Calculated properties

r2SCAN+SOC run on monoclinic CaP2 (space group #14) finished: r2SCAN gap with the coupling = 1.09 eV
r2SCAN run on Zr5Au4Al (space group P4/mmm) finished: resistivity times mean free path along worst axis = 21.6 ×10⁻¹⁶ Ω m²
r2SCAN run on cubic FeMnNbTi (space group #216) finished: electrons per atom (filled shells, Ti 3d) = 2.9, band centre from the Fermi level (filled shells, Ti 3d) = -2.38 eV, electrons per atom (filled shells, Nb 4d) = 4.4, band centre from the Fermi level (filled shells, Nb 4d) = -2.97 eV, electrons per atom (filled shells, Mn 3d) = 6.0, band centre from the Fermi level (filled shells, Mn 3d) = -1.85 eV
r2SCAN+rVV10 run on orthorhombic C2H5N2Cl (space group #36) finished: mean Bader basin volume (C) = 8.7 Å³, mean Bader basin volume (H) = 3.7 Å³, mean Bader basin volume (N) = 16.7 Å³, mean Bader basin volume (Cl) = 34.5 Å³
r2SCAN run on monoclinic La2PdPt (space group #11) finished: shear modulus = 20.2 GPa, Young's modulus = 55.8 GPa, Poisson ratio = 0.38, density = 9.45 g/cm³, hydrostatic bulk modulus = 79.2 GPa, universal anisotropy index = 0.62
r2SCAN+rVV10 run on rhombohedral Ce3K3S8Tl (space group #166) finished: nearest neighbours (Ce–S) = 2.80 Å, nearest neighbours (Tl–S) = 2.80 Å, nearest neighbours (K–S) = 3.19 Å
r2SCAN run on monoclinic AlCo4Fe (space group #12) finished: states at the Fermi level = 0.73 per eV per atom
r2SCAN run on ErZn2 (space group Imma) finished: width of hyperbolic range = 0.00 eV, mean interband ε2 from 800 to 2500 nm = 40
r2SCAN run on tetragonal Ni2PtSi (space group #140) finished: width of hyperbolic range = 0.00 eV, mean interband ε2 from 800 to 2500 nm = 44
r2SCAN run on Mn3NiP4 (space group Pm) finished: volume = 12.2 Å³/atom
r2SCAN run on monoclinic AgNa2O4Rh (space group #10) finished: nearest neighbours (Rh–O) = 2.00 Å, nearest neighbours (Ag–O) = 2.13 Å, nearest neighbours (Na–O) = 2.31 Å
HSE06 run on orthorhombic BaS3Sn (space group #63) finished: calculated band gap = 0.85 eV
r2SCAN run on Cu4ZnAl3 (space group Pmma) finished: absorption of a small sphere in water (400 to 700 nm) = 8.5 μm²/μm³, absorption of a small sphere in water (700 to 1350 nm) = 4.3 μm²/μm³
r2SCAN run on tetragonal AuCuNNi2 (space group #123) finished: mean Bader basin volume (Ni) = 9.8 Å³, mean Bader basin volume (Cu) = 9.5 Å³, mean Bader basin volume (Au) = 18.8 Å³, mean Bader basin volume (N) = 8.1 Å³
r2SCAN run on monoclinic PdSr2Zn2 (space group #12) finished: nearest neighbours (Pd–Zn) = 2.59 Å, nearest neighbours (Sr–Zn) = 3.16 Å, nearest neighbours (Sr–Pd) = 3.24 Å
r2SCAN run on tetragonal Ca4Co2N4Sr (space group #130) finished: energy above hull = 0.0 meV/atom, cohesive energy = 4.36 eV/atom, density = 3.48 g/cm³